compound	symmetry	case	method	remark	result
amorphous In-Ga-Zn oxide (In:Ga:Zn = 2:3:1)	-	In atom (neighbours O at 2.08, 2.12, 2.15 and 2.30 Å; H at 1.82 Å; nearest metal Ga at 3.18 Å; 1.82 Å from the defect) at an O vacancy holding two H (charge 0; as two H on metals; the missing O was bonded to 2 In and 2 Ga; nearest metals Ga at 2.2 Å, In at 2.3 Å, In at 2.4 Å, Ga at 2.5 Å and In at 3.4 Å)	r²SCAN ΔSCF	not checked against measurements; a learned potential made the glass	In 3d core-level shift (CLS) from the mean In binding energy in the pristine film -0.14 eV
amorphous indium-gallium oxide (3:1 In:Ga)	-	In atom (neighbours O at 2.09, 2.14, 2.21, 2.24 and 2.28 Å; H at 1.84 Å; nearest metal Ga at 3.09 Å; 1.84 Å from the defect) at an O vacancy holding two H (charge 0; as two H on metals; the missing O was bonded to 3 In and 1 Ga; nearest metals In at 2.1 Å, Ga at 2.2 Å, In at 2.3 Å, In at 2.4 Å and In at 3.3 Å)	LAK ΔSCF on r²SCAN geometries	not checked against measurements; a learned potential made the glass	In 3d core-level shift (CLS) from the mean In binding energy in the pristine film -0.36 eV
amorphous indium-zinc oxide (1:3 In:Zn)	-	metal with a share of the trapped electrons at an O vacancy holding one H (charge -1; with two electrons trapped on metals)	HSE06 ΔSCF on r²SCAN geometries	not checked against measurements; a learned potential made the glass; without the cell's charged background, about 0.2 eV higher per unit of positive charge; most sites may ionize in a larger cell; some sites aren't minima in HSE06; some sites include a lasting rearrangement of the glass; most sites are probably less stable than at charge +1	In 3d core-level shift (CLS) averaged over 21 In sites and referenced to the mean In binding energy in the defect-free film -0.49 eV; lower end of the range of In 3d binding-energy shifts ΔE_b at 21 In sites (zero at the In mean of the film without defects) -0.99 eV; highest In 3d core-level shift among 21 In sites, relative to the mean In 3d binding energy of the defect-free film -0.05 eV; mean In 3d core-level binding-energy shift over the 3 sites bonded to 3 O (relative to the In mean in the defect-free film) -0.28 eV; mean In 3d core-level binding-energy shift over the 11 sites bonded to 4 O (relative to the In mean in the defect-free film) -0.55 eV; mean In 3d core-level binding-energy shift over the 3 sites bonded to 5 O (relative to the In mean in the defect-free film) -0.56 eV
bixbyite In₂O₃	Ia-3	Mo–O defect pair (Mo_In–Oᵢ), charge +3, on the In site with 6 O at 2.13 to 2.23 Å, atom: In with 6 O at 2.08 to 2.41 Å, 3.3 Å from the defect	r²SCAN ΔSCF	such values missed their lab check, which had only other elements	In 3d core-level shift relative to the same site in the perfect crystal 1.26 eV; In 3d core-level binding energy shift relative to the average over In sites in the perfect crystal 1.27 eV; initial-state In 3d binding-energy shift with respect to the corresponding site in the pristine crystal 1.30 eV; core-hole screening component of the indium 3d XPS chemical shift vs. the same crystallographic site in the defect-free crystal -0.04 eV